Calculations on Ga solute at the bcc Mo Σ5 (001) twist grain boundary (A = 0.99 nm² per solute) with r2SCAN (remark: not checked against measurements) yield a free surface segregation energy E_seg (bulk Mo substitutional reference, most stable site on either fracture surface, exothermic negative) of -1.65 eV.